Calculated properties

With r2SCAN, we obtain for orthorhombic Cu2ZnGeSe2S2 (Pmn21) (calculated at 300 K) a κL of 5.8 W m⁻¹ K⁻¹, an isotopically pure κph of 5.9 W m⁻¹ K⁻¹, a κph with boundary scattering for 100 nm grains of 2.5 W m⁻¹ K⁻¹, a phonon thermal diffusivity of 3.0 mm²/s, an isochoric volumetric heat capacity of 1.91 MJ/(m³ K) and a specific-heat-weighted anharmonic phonon linewidth in percent of frequency of 2.2.
With r2SCAN, we obtain for Mg2PN3 (Cmc21) (at 600 K) a κL along a of 9.9 W m⁻¹ K⁻¹, a κL along b of 12 W m⁻¹ K⁻¹ and a c-axis phonon thermal conductivity kph of 14 W m⁻¹ K⁻¹.
With r2SCAN, we obtain for rhombohedral ZnPdF6 (R-3) (calculated at 600 K) a κL along a of 3.0 W m⁻¹ K⁻¹, a κL along b of 3.0 W m⁻¹ K⁻¹ and a c-axis phonon thermal conductivity kph of 4.2 W m⁻¹ K⁻¹.
With r2SCAN+U, we obtain for Mn2FeGaO6 (P1) (at 300 K) a κL of 7.7 W m⁻¹ K⁻¹, an isotopically pure κph of 7.8 W m⁻¹ K⁻¹, a κph with boundary scattering for 100 nm grains of 5.3 W m⁻¹ K⁻¹, a phonon thermal diffusivity of 2.5 mm²/s, an isochoric volumetric heat capacity of 3.14 MJ/(m³ K) and a specific-heat-weighted anharmonic phonon linewidth in percent of frequency of 2.1.
With r2SCAN+U, we obtain for triclinic PdCrF6 (P-1) (calculated at 300 K) a κL along a of 9.2 W m⁻¹ K⁻¹, a κL along b of 7.8 W m⁻¹ K⁻¹ and a c-axis phonon thermal conductivity kph of 12 W m⁻¹ K⁻¹.
With r2SCAN, we obtain for Ba6SnNb4O18 (R-3m) (at 300 K) a κL of 2.9 W m⁻¹ K⁻¹, an isotopically pure κph of 2.9 W m⁻¹ K⁻¹, a κph with boundary scattering for 100 nm grains of 2.2 W m⁻¹ K⁻¹, a phonon thermal diffusivity of 1.2 mm²/s, an isochoric volumetric heat capacity of 2.34 MJ/(m³ K) and a specific-heat-weighted anharmonic phonon linewidth in percent of frequency of 2.3.
With r2SCAN, we obtain for cubic TiMnNiAl (F-43m) (calculated at 600 K) a κL of 19 W m⁻¹ K⁻¹, an isotopically pure κph of 21 W m⁻¹ K⁻¹, a κph with boundary scattering for 100 nm grains of 14 W m⁻¹ K⁻¹, a phonon thermal diffusivity of 5.9 mm²/s, an isochoric volumetric heat capacity of 3.22 MJ/(m³ K) and a specific-heat-weighted anharmonic phonon linewidth in percent of frequency of 0.61.
With r2SCAN, we obtain for tetragonal La5InS8 (I-4) (calculated at 300 K) a κL along a of 1.1 W m⁻¹ K⁻¹, a κL along b of 1.1 W m⁻¹ K⁻¹ and a c-axis phonon thermal conductivity kph of 1.2 W m⁻¹ K⁻¹.
Calculations on triclinic YPSe2S2 (P-1) (calculated at 600 K) with r2SCAN+rVV10 yield a κL of 1.0 W m⁻¹ K⁻¹, an isotopically pure κph of 1.0 W m⁻¹ K⁻¹, a κph with boundary scattering for 100 nm grains of 0.85 W m⁻¹ K⁻¹, a phonon thermal diffusivity of 0.67 mm²/s, an isochoric volumetric heat capacity of 1.55 MJ/(m³ K) and a specific-heat-weighted anharmonic phonon linewidth in percent of frequency of 4.3.
With r2SCAN+rVV10, we obtain for orthorhombic Ba2TmInSe5 (Cmc21) (calculated at 600 K) a κL along a of 1.5 W m⁻¹ K⁻¹, a κL along b of 0.55 W m⁻¹ K⁻¹ and a c-axis phonon thermal conductivity kph of 0.72 W m⁻¹ K⁻¹.
With r2SCAN+rVV10, we obtain for triclinic SrPS4 (P-1) (calculated at 300 K) a κL along a of 0.82 W m⁻¹ K⁻¹, a κL along b of 0.87 W m⁻¹ K⁻¹ and a c-axis phonon thermal conductivity kph of 1.1 W m⁻¹ K⁻¹.
With r2SCAN+U, we obtain for monoclinic Mn2VO5 (C2/c) (calculated at 300 K) a κL of 3.6 W m⁻¹ K⁻¹, an isotopically pure κph of 3.6 W m⁻¹ K⁻¹, a κph with boundary scattering for 100 nm grains of 3.0 W m⁻¹ K⁻¹, a phonon thermal diffusivity of 1.4 mm²/s, an isochoric volumetric heat capacity of 2.57 MJ/(m³ K) and a specific-heat-weighted anharmonic phonon linewidth in percent of frequency of 3.4.
Calculations on trigonal MgMnTeO6 (P-31c) (calculated at 600 K) with r2SCAN+U yield a κL of 6.1 W m⁻¹ K⁻¹, an isotopically pure κph of 6.2 W m⁻¹ K⁻¹, a κph with boundary scattering for 100 nm grains of 4.7 W m⁻¹ K⁻¹, a phonon thermal diffusivity of 1.8 mm²/s, an isochoric volumetric heat capacity of 3.48 MJ/(m³ K) and a specific-heat-weighted anharmonic phonon linewidth in percent of frequency of 2.3.
Calculations on orthorhombic MgNi2O3 (Immm) (calculated at 600 K) with r2SCAN+U yield a κL along a of 16 W m⁻¹ K⁻¹, a κL along b of 15 W m⁻¹ K⁻¹ and a c-axis phonon thermal conductivity kph of 14 W m⁻¹ K⁻¹.
Calculations on rhombohedral Mn3PtS8 (R-3m) (calculated at 600 K) with r2SCAN+rVV10 yield a κL along a of 16 W m⁻¹ K⁻¹, a κL along b of 16 W m⁻¹ K⁻¹ and a c-axis phonon thermal conductivity kph of 1.5 W m⁻¹ K⁻¹.
Calculations on trigonal Ba2(BO3)Br (P-3m1) (calculated at 300 K) with r2SCAN yield a κL along a of 2.2 W m⁻¹ K⁻¹, a κL along b of 2.2 W m⁻¹ K⁻¹ and a c-axis phonon thermal conductivity kph of 1.1 W m⁻¹ K⁻¹.
With r2SCAN, we obtain for trigonal SrRuVO6 (P3) (calculated at 600 K) a κL of 2.4 W m⁻¹ K⁻¹, an isotopically pure κph of 2.4 W m⁻¹ K⁻¹, a κph with boundary scattering for 100 nm grains of 2.1 W m⁻¹ K⁻¹, a phonon thermal diffusivity of 0.85 mm²/s, an isochoric volumetric heat capacity of 2.86 MJ/(m³ K) and a specific-heat-weighted anharmonic phonon linewidth in percent of frequency of 6.2.
With r2SCAN+U, we obtain for KLiMn2Si4O12 (C2/m) (at 300 K) a κL of 5.8 W m⁻¹ K⁻¹, an isotopically pure κph of 5.8 W m⁻¹ K⁻¹, a κph with boundary scattering for 100 nm grains of 5.2 W m⁻¹ K⁻¹, a phonon thermal diffusivity of 2.5 mm²/s, an isochoric volumetric heat capacity of 2.33 MJ/(m³ K) and a specific-heat-weighted anharmonic phonon linewidth in percent of frequency of 3.4.
Calculations on IrF3 (R-3c) (at 300 K) with r2SCAN yield a κL of 26 W m⁻¹ K⁻¹, an isotopically pure κph of 26 W m⁻¹ K⁻¹, a κph with boundary scattering for 100 nm grains of 16 W m⁻¹ K⁻¹, a phonon thermal diffusivity of 9.6 mm²/s, an isochoric volumetric heat capacity of 2.74 MJ/(m³ K) and a specific-heat-weighted anharmonic phonon linewidth in percent of frequency of 2.1.
With r2SCAN, we obtain for Sr3SiP4 (Pnma) (at 600 K) a κL along a of 1.0 W m⁻¹ K⁻¹, a κL along b of 1.2 W m⁻¹ K⁻¹ and a c-axis phonon thermal conductivity kph of 0.76 W m⁻¹ K⁻¹.
With r2SCAN, we obtain for cubic Zn3BeSe4 (P-43m) (calculated at 300 K) a κL of 16 W m⁻¹ K⁻¹, an isotopically pure κph of 17 W m⁻¹ K⁻¹, a κph with boundary scattering for 100 nm grains of 7.3 W m⁻¹ K⁻¹, a phonon thermal diffusivity of 8.9 mm²/s, an isochoric volumetric heat capacity of 1.79 MJ/(m³ K) and a specific-heat-weighted anharmonic phonon linewidth in percent of frequency of 0.67.
With r2SCAN, we obtain for trigonal Mg4Nb2O9 (P-3c1) (calculated at 600 K) a κL of 3.8 W m⁻¹ K⁻¹, an isotopically pure κph of 3.8 W m⁻¹ K⁻¹, a κph with boundary scattering for 100 nm grains of 3.1 W m⁻¹ K⁻¹, a phonon thermal diffusivity of 1.1 mm²/s, an isochoric volumetric heat capacity of 3.54 MJ/(m³ K) and a specific-heat-weighted anharmonic phonon linewidth in percent of frequency of 4.2.
With r2SCAN, we obtain for orthorhombic yttrium oxyorthogermanate (Y2GeO5) (Pnma) (calculated at 600 K) a κL of 4.5 W m⁻¹ K⁻¹, an isotopically pure κph of 4.5 W m⁻¹ K⁻¹, a κph with boundary scattering for 100 nm grains of 3.2 W m⁻¹ K⁻¹, a phonon thermal diffusivity of 1.5 mm²/s, an isochoric volumetric heat capacity of 2.94 MJ/(m³ K) and a specific-heat-weighted anharmonic phonon linewidth in percent of frequency of 4.6.
With r2SCAN, we obtain for hexagonal Sr3AlN3 (P63/m) (calculated at 300 K) a κL along a of 4.2 W m⁻¹ K⁻¹, a κL along b of 4.2 W m⁻¹ K⁻¹ and a c-axis phonon thermal conductivity kph of 6.9 W m⁻¹ K⁻¹.